DFT results

## WCo5Pt6 (010) surface in Cmmm, No. 65, 17.0 Å thick
HSE06 results
density of states within about 0.2 eV of the Fermi level: 0.377 states/eV per atom
spin polarisation near the Fermi level: 11.21 %
largest spin moment on one atom: 2.434 μB

## Pd4Au2Cu5 in C2/m, (001) surface, 11.6 Å film
r²SCAN results
density of states within about 0.2 eV of the Fermi level: 0.334 states/eV per atom

## LaAu2ZnGa2 in P-3m1, (11-20) surface, 6.6 Å film
HSE06 results
density of states within about 0.2 eV of the Fermi level: 0.560 states/eV per atom

## Heusler ZrNi2Ga in Fm-3m
rev-vdW-DF2 results
density of states within about 0.2 eV of the Fermi level: 0.796 states/eV per atom
mean Fermi velocity: 3.254 10⁵ m/s

## HfTe4 in P4/mcc
r²SCAN results
density of states within about 0.2 eV of the Fermi level: 0.169 states/eV per atom

## WMoIrAg in Pmma, (001) surface, 9.8 Å film
HSE06 results
density of states within about 0.2 eV of the Fermi level: 0.731 states/eV per atom

## ZrNi2Si in P6_3/mmc, No. 194
LDA results
density of states within about 0.2 eV of the Fermi level: 0.715 states/eV per atom

## SrSb2 (010) surface in P2_1/m, No. 11, 13.0 Å thick
WC results
density of states within about 0.2 eV of the Fermi level: 0.350 states/eV per atom

## WNi4 (101) surface in I4/m, No. 87, 11.9 Å thick
HSE06 results
density of states within about 0.2 eV of the Fermi level: 0.475 states/eV per atom

## Ti4Al3, (0001) thin film, with a thickness of about 11 Å
HSE06 results
density of states within about 0.2 eV of the Fermi level: 0.563 states/eV per atom

## Nb2V2CN3 (11-20) surface in P3m1, No. 156, 5.8 Å thick
PBEsol results
density of states within about 0.2 eV of the Fermi level: 0.679 states/eV per atom
spin polarisation near the Fermi level: 24.89 %
largest spin moment on one atom: 0.602 μB

## SrIrSi (001) surface in P2_13, No. 198, 12.9 Å thick
r²SCAN results
density of states within about 0.2 eV of the Fermi level: 0.475 states/eV per atom